First-principles data

We ran PBEsol on Ta₂TiMo₉ (Immm) and found that its bulk modulus is 255 GPa.
We ran PBEsol on Ta₃NbW₂Ag₂ (Pmm2) and found that its bulk modulus is 202 GPa.
We ran PBEsol on Nb₂Mo₄IrPt (Pm) and found that its bulk modulus is 270 GPa.
When Mg₃Zn₃S₂Se₄ (Cm) is calculated with PBEsol, the bulk modulus is 59 GPa.
When LaY₂Fe₃Si₆ (C2/m) is calculated with PET-OMat-S (machine-learned potential), the bulk modulus is 111 GPa.
When CsBiS₂ (R3m) is calculated with PBEsol, the bulk modulus is 40 GPa.
When LaLuH₄ (P4/mmm) (1:1 superlattice) is calculated with PBEsol, the bulk modulus is 80 GPa.
We ran PBEsol on CdScAsSe (R3m) and found that its bulk modulus is 55 GPa.
We ran PBEsol on Ca4Mg2Te5S (C2/m) and found that its bulk modulus is 44 GPa.
We ran PBEsol on SrCa5Se6 (C2/m) and found that its bulk modulus is 51 GPa.
We ran PBEsol on Li₂InAlS₂Se₂ (C2) and found that its bulk modulus is 39 GPa.
When RuCuZn (P4/nmm) is calculated with PBEsol, the bulk modulus is 178 GPa.
We ran PET-OMat-S (machine-learned potential) on MgZnSn (F-43m) and found that its bulk modulus is 41 GPa.
When CaSeO4 (I41/amd) is calculated with PET-OMAD-S (machine-learned potential), the bulk modulus is 71 GPa.
When CsBaP (P4/nmm) is calculated with PET-OMat-S+D3(BJ) (machine-learned potential), the bulk modulus is 19 GPa.
When Sr₂MgH₆ (P3̄m1) is calculated with PBEsol, the bulk modulus is 49 GPa.
We ran PET-OMAD-S (machine-learned potential) on PtAu₃ (P4/mmm) and found that its bulk modulus is 186 GPa.
We ran rVV10 on Ta2Re2S7Se (P3m1) and found that its bulk modulus is 47 GPa.
We ran PBEsol on Mo₆IrCu (P4/mmm) and found that its bulk modulus is 273 GPa.
When Cs₂Ac₂SeS₃ (Pm) is calculated with PBEsol, the bulk modulus is 36 GPa.
We ran PBEsol on In₅N₄P (R3m) and found that its bulk modulus is 113 GPa.
We ran MACE-MPA-0 (machine-learned potential) on CaRuNiSi₂ (I4̄m2) and found that its bulk modulus is 108 GPa.
We ran MACE-MPA-0 (machine-learned potential) on Ta₂TiAl₉ (Fmmm) and found that its bulk modulus is 152 GPa.
We ran PBEsol on Ti₂Co₃Al (R3̄m) and found that its bulk modulus is 197 GPa.